Simulation summary

## Si3N4(0001) (β phase, OH: 6.0 nm⁻², NH: 6.0 nm⁻²), N atom (in C12H33N4Zr; bonded to H, 2 C and Zr; donating an H bond to O) of reacted Zr(NEtMe)4 (turned into C12H33N4Zr (with H from the slab, on O)), adsorption density 0.67 nm⁻²
r2SCAN ΔSCF on r2SCAN+rVV10 geometries results
remark: its lab check passed, but had no case like this; the surface is metastable, as it has a lower form; other products may be lower
N 1s core ionization energy (relative to the vacuum level of the surface with no adsorbate, calibrated using one experimental peak): 405.46 eV
N 1s chemical shift referenced to the substrate's own N 1s line: 2.64 eV
initial-state component of the N 1s binding energy shift with respect to the substrate line: 1.87 eV
ΔBE_final(N 1s) vs. substrate peak: 0.77 eV

## F-terminated amorphous HfO2 (6.7 F nm⁻²), N atom (bonded to N) of intact adsorbed N2O, adsorption density 0.84 nm⁻²
PBEsol ΔSCF on r2SCAN+rVV10 geometries results
remark: its lab check passed, but had no case like this; one small patch, and a learned potential made the glass; the surface is metastable, as it has a lower form; less sure, as electrons probably drifted into a level that the hole pulls down
N 1s core ionization energy (relative to the vacuum level of the surface with no adsorbate, calibrated using one experimental peak): 408.01 eV

## bare Ge(100), with buckled dimers (p(2×2)), N atom (bonded to 3 Si, and to Ge of the surface) of intact adsorbed trisilylamine, coverage 0.78 per nm²
r2SCAN ΔSCF on r2SCAN+rVV10 geometries results
remark: its lab check passed, but had no case like this; at best metastable, as a reacted form is lower
N 1s core ionization energy (relative to the vacuum level of the surface with no adsorbate, calibrated using one experimental peak): 403.57 eV

## H/Si(100)-(2×1) (1 ML, one H per dimer atom), N atom (in C6H18N3V; bonded to 2 C and V; one of 3 alike) of the adsorbed product of the step Si-H* + V(NMe2)4 → Si-V(NMe2)3* + HNMe2, adsorption density 0.85 nm⁻²
HSE06 ΔSCF on r2SCAN+rVV10 geometries results
remark: its lab check passed, but had no case like this; the product may have lower forms
N 1s core ionization energy (relative to the vacuum level of the surface with no adsorbate, calibrated using one experimental peak): 402.63 eV

## hydroxylated α-Al2O3(0001), with 15.3 bridging OH per nm², N atom (in C7H11NZr; bonded to 2 C and Zr; accepting an H bond from O) of the adsorbed product of the step O-H* + O-Zr(C5H5)(NMe2)2* → (O)2Zr(C5H5)(NMe2)* + HNMe2 (earlier: ZrCp(NMe2)3 binds at O-H and loses NMe2 as HNMe2), coverage 0.73 per nm²
HSE06 ΔSCF on r2SCAN+rVV10 geometries results
remark: its lab check passed, but had no case like this; the product may have lower forms
N 1s core ionization energy (relative to the vacuum level of the surface with no adsorbate, calibrated using one experimental peak): 401.55 eV

## clean AlN(10-10) surface, N atom (bonded to 2 H and N, and to Al of the surface; donating an H bond to N; one of 2 alike) of intact adsorbed N2H4, adsorption density 1.08 nm⁻²
r2SCAN ΔSCF on r2SCAN+rVV10 geometries results
remark: its lab check passed, but had no case like this
N 1s core ionization energy (relative to the vacuum level of the surface with no adsorbate, calibrated using one experimental peak): 406.54 eV
N 1s chemical shift referenced to the substrate's own N 1s line: 5.43 eV
initial-state component of the N 1s binding energy shift with respect to the substrate line: 4.38 eV
ΔBE_final(N 1s) vs. substrate peak: 1.05 eV

## clean TiN(100) surface, surface N atom (bonded to 5 Ti, and to Si of the adsorbate; 0.2 Å above the adsorbate-free surface's top heavy atom) beside reacted SiH3Cl (split into SiH3 (on N and Ti) and Cl (on Ti)), adsorption density 0.86 nm⁻²
r2SCAN ΔSCF on r2SCAN+rVV10 geometries results
remark: its lab check passed, but had no case like this; other products may be lower
E_B(N 1s) (E_F = 0, calibrated to one experimental line): 397.64 eV
N 1s chemical shift referenced to the substrate's own N 1s line: 0.42 eV
initial-state component of the N 1s binding energy shift with respect to the substrate line: 0.11 eV
ΔBE_final(N 1s) vs. substrate peak: 0.31 eV

## siloxane-terminated α-quartz SiO2(0001) surface, N atom (in C9H24HfN3; bonded to 2 C and Hf; one of 3 alike) of the adsorbed product of the step Hf(NEtMe)4 → Hf(NEtMe)3* + NEtMe*, adsorption density 0.70 nm⁻²
r2SCAN ΔSCF on r2SCAN+rVV10 geometries results
remark: its lab check passed, but had no case like this; the product may have lower forms
N 1s core ionization energy (relative to the vacuum level of the surface with no adsorbate, calibrated using one experimental peak): 403.01 eV

## bare Cu(100), N atom (bonded to N and O, and to Cu of the surface) of intact adsorbed N2O, coverage 0.99 per nm²
r2SCAN ΔSCF on r2SCAN+rVV10 geometries results
remark: at best metastable, as a reacted form is lower
E_B(N 1s) (E_F = 0, calibrated to one experimental line): 399.81 eV

## hydroxylated w-ZnO(10-10), 3.0 OH_t + 3.0 OH_b + 3.0 H2O per nm², N atom (in C9H24HfN3; bonded to 2 C and Hf; one of 3 alike) of the adsorbed product of the step O-H* + Hf(NEtMe)4 → O-Hf(NEtMe)3* + HNEtMe, adsorption density 0.75 nm⁻²
r2SCAN ΔSCF on r2SCAN+rVV10 geometries results
remark: its lab check passed, but had no case like this; the product may have lower forms
N 1s core ionization energy (relative to the vacuum level of the surface with no adsorbate, calibrated using one experimental peak): 401.77 eV

## clean c-TaN(100) with a distorted structure, surface N atom (bonded to 4 Ta, and to Zr of the adsorbate; 0.2 Å above the adsorbate-free surface's top heavy atom) beside intact adsorbed Zr(NEtMe)4, adsorption density 0.65 nm⁻²
RPBE ΔSCF on r2SCAN+rVV10 geometries results
remark: its lab check passed, but had no case like this; the thin slab distorts; the surface is metastable, as it has a lower form; the slab is probably too thin, so it may be 0.4 eV off
E_B(N 1s) (E_F = 0, calibrated to one experimental line): 397.77 eV
N 1s chemical shift referenced to the substrate's own N 1s line: -0.68 eV

## hydroxylated β-Ga2O3(010), with 5.8 terminal OH and 5.8 bridging OH per nm², N atom (in C9H17N2Zr; bonded to 2 C and Zr) of the adsorbed product of the step O-H* + ZrCp(NMe2)3 → O-Zr(C5H5)(NMe2)2* + HNMe2, coverage 0.73 per nm²
HSE06 ΔSCF on r2SCAN+rVV10 geometries results
remark: its lab check passed, but had no case like this; the product may have lower forms
N 1s core ionization energy (relative to the vacuum level of the surface with no adsorbate, calibrated using one experimental peak): 402.48 eV

## clean Al(111), N atom (bonded to 2 C and Sn; one of 2 alike) of intact adsorbed Sn(NMe2)4, adsorption density 0.91 nm⁻²
PBEsol ΔSCF on r2SCAN+rVV10 geometries results
remark: its lab check passed, but had no case like this; partly dissociated, with a bond stretched by over 18%; at best metastable, as a reacted form is lower; a charge-transfer final state, so the main line may lie higher
E_B(N 1s) (E_F = 0, calibrated to one experimental line): 397.83 eV

## hydroxyl-covered monoclinic ZrO2(-111) with a bridging OH density of 4.5 × 10¹⁴ cm⁻², N atom (bonded to 2 C and Zr, and to Zr of the surface; one of 2 alike) of intact adsorbed Zr(NMe2)4, adsorption density 0.75 nm⁻²
HSE06 ΔSCF on r2SCAN+rVV10 geometries results
remark: its lab check passed, but had no case like this; a bond of the surface opens
N 1s core ionization energy (relative to the vacuum level of the surface with no adsorbate, calibrated using one experimental peak): 402.47 eV

## pristine (001) facet of C54-type TiSi2, N atom (bonded to 2 C, and to Ti of the surface; one of 2 alike) of intact adsorbed Sn(NMe2)4, adsorption density 0.64 nm⁻²
r2SCAN ΔSCF on r2SCAN+rVV10 geometries results
remark: its lab check passed, but had no case like this; the thin slab distorts; the surface is metastable, as it has a lower form; partly dissociated, with a bond stretched by over 18%; at best metastable, as a reacted form is lower
E_B(N 1s) (E_F = 0, calibrated to one experimental line): 397.99 eV

## amorphous InGaZnO4 surface with OH at an areal density of 6.9 nm⁻², N atom (in C4H13N2OTi; bonded to 2 C and Ti, and to Ga of the surface) of the adsorbed product of the step O-Ti(NMe2)3* + H2O → O-Ti(NMe2)2(OH)* + HNMe2 (earlier: Ti(NMe2)4 binds at O-H and loses NMe2 as HNMe2), adsorption density 0.86 nm⁻²
r2SCAN ΔSCF on r2SCAN+rVV10 geometries results
remark: its lab check passed, but had no case like this; one small patch, and a learned potential made the glass; the surface is metastable, as it has a lower form; the product may have lower forms
N 1s core ionization energy (relative to the vacuum level of the surface with no adsorbate, calibrated using one experimental peak): 403.24 eV

## clean Mo(110), N atom (in C4H11NSi; bonded to 2 C and Si, and to Mo of the surface) of reacted SiH3(NEt2) (split into C4H11NSi (on Mo) and 2 × H (on Mo)), adsorption density 0.89 nm⁻²
PBEsol ΔSCF on r2SCAN+rVV10 geometries results
remark: its lab check passed, but had no case like this; other products may be lower
E_B(N 1s) (E_F = 0, calibrated to one experimental line): 399.18 eV

## clean Ru(0001), N atom (bonded to C and Ta, and to Ru of the surface) of intact adsorbed Ta(NtBu)(NEt2)3, adsorption density 0.63 nm⁻²
RPBE ΔSCF on r2SCAN+rVV10 geometries results
remark: its lab check passed, but had no case like this
E_B(N 1s) (E_F = 0, calibrated to one experimental line): 396.78 eV

## bare TiO2 anatase (101) surface, N atom (bonded to 2 C and Si, and to Ti of the surface; one of 2 alike) of intact adsorbed SiMe2(NMe2)2, adsorption density 0.86 nm⁻²
PBEsol ΔSCF on r2SCAN+rVV10 geometries results
remark: its lab check passed, but had no case like this
N 1s core ionization energy (relative to the vacuum level of the surface with no adsorbate, calibrated using one experimental peak): 404.71 eV

## GaN(10-10) with one NH2 on each surface Ga atom and one H on each surface N atom, surface N atom (bonded to 2 H and Ga, and to Hf of the adsorbate; donating an H bond to N; 0.1 Å above the adsorbate-free surface's top heavy atom) beside the adsorbed product of the step N-H* + Hf(NMe2)4 → N-Hf(NMe2)3* + HNMe2, adsorption density 1.01 nm⁻²
HSE06 ΔSCF on r2SCAN+rVV10 geometries results
remark: its lab check passed, but had no case like this; the product may have lower forms
N 1s core ionization energy (relative to the vacuum level of the surface with no adsorbate, calibrated using one experimental peak): 402.42 eV
N 1s chemical shift referenced to the substrate's own N 1s line: 1.24 eV

## TiN(001)/a-HfO2/TiN(001) stack, N atom (bonded to 6 Ti at 2.05 to 2.20 Å; bonded to the added Ti; in the electrode's outer plane) at Ti on Hf's site (2.1 Å into the amorphous HfO2 from the electrode's outer plane) in a stack
PBEsol ΔSCF on r2SCAN geometries results
remark: atoms' shifts narrowly missed their lab check; one small model of the interface; the stack has a lower, rebuilt form
N 1s core-electron binding energy (CEBE) from the Fermi level, with one-line calibration to experiment: 397.58 eV
N 1s core-level shift relative to the mean binding energy inside the defect-free electrode: 0.22 eV
ΔE_init(N 1s) relative to the mean binding energy inside the electrode of the defect-free cell: 0.18 eV
N 1s final-state shift vs. the mean peak position in the electrode interior in the absence of the defect: 0.04 eV

## bilayer of a-HfO2 on top of a-InGa3Zn2O8, added N atom (bonded to 2 Ga at 1.87 to 1.88 Å, 1 Zn at 2.02 Å and 1 In at 2.17 Å; 6.3 Å into the amorphous InGa3Zn2O8 from the interface) at N on O's site with added H (charge 0; 4.9 Å into the amorphous InGa3Zn2O8 from the interface) in a stack
HSE06 ΔSCF results
remark: atoms' shifts narrowly missed their lab check; one small model of the interface; includes a wider rearrangement of the stack
N 1s core-electron binding energy (CEBE) relative to E_v of amorphous InGa3Zn2O8, after one-point calibration to experiment: 394.53 eV